Simulation summary

At the HSE06 level, Ga4N2PSb in Cm shows a calculated band gap of 0.00 eV.